Computed values

Ba8Bi4Rh3IrO20 (P1) | r2SCAN with spin-orbit coupling | r2SCAN spin splitting at the valence band maximum: 56 meV | conduction-band-edge spin splitting calculated with r²SCAN: 34 meV | r2SCAN k-linear spin-splitting coefficient at the CBM: 0.32 eV Å | relative weight of the Rashba component in the r2SCAN conduction-band-edge spin texture: 73 % | fraction of the CBM spin texture along a single axis (r2SCAN): 82 %
PbB4O7 (Pmn21) | r2SCAN with spin-orbit coupling | r2SCAN spin splitting at the valence band maximum: 1 meV | r2SCAN k-linear spin-splitting coefficient at the VBM: 0.04 eV Å | r2SCAN Rashba fraction of the VBM spin texture: 0.00 % | conduction-band-edge spin splitting calculated with r²SCAN: 0.000 meV | r2SCAN k-linear spin-splitting coefficient at the CBM: 0.03 eV Å
AgAu6Sc7O14 (R-3) | r2SCAN with spin-orbit coupling | r2SCAN spin splitting at the valence band maximum: 0.000 meV | r2SCAN k-linear spin-splitting coefficient at the VBM: 0.00 eV Å | r2SCAN Rashba fraction of the VBM spin texture: 0.00 % | conduction-band-edge spin splitting calculated with r²SCAN: 0.000 meV | r2SCAN k-linear spin-splitting coefficient at the CBM: 0.00 eV Å
InGa3Sb3As (Pmn21) | r2SCAN with spin-orbit coupling | r2SCAN spin splitting at the valence band maximum: 0.000 meV | r2SCAN k-linear spin-splitting coefficient at the VBM: 0.09 eV Å | r2SCAN Rashba fraction of the VBM spin texture: 98 % | proportion of spin along one axis at the top of the valence band (r2SCAN meta-GGA): 63 % | overall uniaxial spin fraction at the valence band maximum in r²SCAN: 51 %
Cu16Zn8TiSi7Te16S16 (P2) | r2SCAN with spin-orbit coupling | r2SCAN spin splitting at the valence band maximum: 41 meV | r2SCAN k-linear spin-splitting coefficient at the VBM: 0.29 eV Å | r2SCAN Rashba fraction of the VBM spin texture: 4 % | proportion of spin along one axis at the top of the valence band (r2SCAN meta-GGA): 100 % | overall uniaxial spin fraction at the valence band maximum in r²SCAN: 97 %